DFT results

We ran DFT (PBEsol) on O-substituted wurtzite Al$_{0.67}$Sc$_{0.33}$N (anion-site fraction 6.25%) with compensating cation vacancies (cation-site fraction 2.08%) (stress-free, one quasi-random Al31Sc16N45O3 cell) (remark: the same calculation in r2SCAN+rVV10 missed its lab check) and found that its electromechanical coupling kt² is 22.5 %. When vacancy-compensated Zn-doped wurtzite GaN (Zn on 12.5% of cation sites, vacancies on 4.17% of N sites) (stress-free, one quasi-random Ga42Zn6N46 cell) is calculated with DFT (PBEsol) (remark: not checked against measurements), the electromechanical coupling kt² is 1.7 %. When wurtzite AlN with La on 8.33% of the cation sites (stress-free, one quasi-random Al44La4N48 cell) is calculated with DFT-LDA (remark: the same calculation in r2SCAN+rVV10 missed its lab check), the electromechanical coupling kt² is 7.6 %. We ran DFT-LDA on (Mg, Ti)-codoped w-AlN with Mg on 16.7% and Ti on 16.7% of cation sites ((0001) film at -1% biaxial strain, one quasi-random Al32Mg8Ti8N48 cell) (remark: the same calculation in r2SCAN+rVV10 missed its lab check) and found that its electromechanical coupling kt² is 9.9 %. We ran r2SCAN+rVV10 on wz-AlN with a cation-site Lu concentration of 8.33% ((0001) film at -2% biaxial strain, one quasi-random Al44Lu4N48 cell) (remark: this method missed its lab check) and found that its electromechanical coupling kt² is 4.9 %. We ran r2SCAN meta-GGA on wurtzite GaN with Sc on 20.8% of the cation sites (stress-free, one quasi-random Ga38Sc10N48 cell) (remark: not checked against measurements) and found that its electromechanical coupling kt² is 4.7 %. When wurtzite GaN with Ca on 8.33% of the cation sites and Si on 8.33% of the cation sites ((0001) film at -2% biaxial strain, one quasi-random Ga40Ca4Si4N48 cell) is calculated with r2SCAN+rVV10 (remark: not checked against measurements), the electromechanical coupling kt² is 0.6 %. We ran DFT (PBEsol) on wurtzite AlN with Be on 4.17% of the cation sites and Zr on 4.17% of the cation sites (stress-free, one quasi-random Al44Be2Zr2N48 cell) (remark: the same calculation in r2SCAN+rVV10 missed its lab check) and found that its electromechanical coupling kt² is 9.0 %.